{"formula": "MoSeTe", "sg": "R3m", "case": "nanosheet, number of layers: 3", "xc": "PBE+rVV10L", "remark": "doubtful", "electron affinity χ [eV]": 5.08}